First-principles data

SnSi6C7 (space group #160) by MACE-MPA-0 (machine-learned potential) -> E_f -0.07 eV atom⁻¹